Simulation summary

At the DFT-PBEsol level, LaAg2Al2 (space group I4/mmm) (lattice fixed to that of LaAg2Sn2) shows a computed band gap of 0.0 eV. At the DFT-HSE06 level, Si5Se7 (space group C2/m) (remark: doubtful: it relaxed to a cell whose proportions differ from the given one's by over 8%) shows a computed band gap of 0.0 eV. According to DFT-HSE06, ordered K0.25Rb0.75ClF (space group Amm2) has a computed band gap of 4.5 eV. According to DFT-HSE06, BaIn2Te2Se2 (space group C2) has a computed band gap of 2.3 eV. According to OFR2, zircon-type HfSiO4 has a computed band gap of 5.5 eV. In the lab, HfSiO4 (amorphous) shows a band gap of 6.0 eV. According to evGW0@r2SCAN, Nb2Os3Sn2 (space group R3m) has a computed band gap of 0.2 eV. According to DFT-HSE06, KAgC2 (space group P4/mmm) (-1.5% biaxial strain parallel to (110)) has a computed band gap of 3.3 eV. At the DFT-HSE06 level, BaCo2B2 (space group I4/mmm) shows a computed band gap of 0.0 eV. At the DFT-PBEsol level, Pb2Ge3Si3 (space group Amm2) shows a computed band gap of 0.0 eV. According to DFT-HSE06, ordered Cd0.4Zn0.6O (space group Cm) (-2.4% [100] uniaxial strain) has a computed band gap of 1.6 eV. Experimentally, Cd0.4Zn0.6O (alloy, wurtzite, P63mc) has an optical gap of 2.95 eV (direct, electrodeposited polycrystalline film, optical transmission). At the BLYP level, MgPbZnSe3 (space group P3m1) shows a computed band gap of 1.4 eV. At the DFT-PBEsol level, In2Al5As6P (space group R3m) shows a computed band gap of 0.9 eV. According to HISS+SOC, LiAgHgSiSe3Te (space group P1) has a computed band gap of 1.7 eV. According to rev-vdW-DF2+U, LaRhPoO6 (space group P312) has a computed band gap of 0.8 eV. According to DFT-PBEsol, PdNiO2 (space group R-3m) (-0.5% biaxial strain parallel to (0001)) has a computed band gap of 0.0 eV. According to HISS+SOC, In3AlAs2Sb2 (space group P3m1) (at 2 GPa) has a computed band gap of 0.3 eV. At the DFT-PBEsol level, InGaZnO4 (space group R3m) (-3% biaxial (0001) strain at constant perpendicular cell length) shows a computed band gap of 1.4 eV. Experimentally, unstrained InGaZnO4 (R-3m) has a band gap of 3.5 eV (single crystal). According to HSEsol, LuZr3In2 (space group P-3m1) has a computed band gap of 0.0 eV. At the SCAN level, Mg6PtIn2 (space group P-62m) shows a computed band gap of 0.0 eV. According to DD-RSH-CAM, In4P3As (space group P3m1) has a computed band gap of 1.1 eV. According to DD-RSH-CAM, CsRbAs2F8 (space group C2) has a computed band gap of 9.3 eV. At the rVV10 level, Pb4SnTe5 (space group Immm) shows a computed band gap of 0.5 eV. Experiment gives Pb0.8Sn0.2Te (alloy, Fm-3m) a band gap of 0.21 eV (300 K, p-type, near-surface region, from extrapolation of capacitance curve, electrolyte capacitance-voltage). According to DFT-HSE06, CrFe2ScN (space group P4/mmm) has a computed band gap of 0.0 eV. At the DFT-HSE06 level, NiMo3Se8 (space group R-3) (remark: doubtful) shows a computed band gap of 0.0 eV.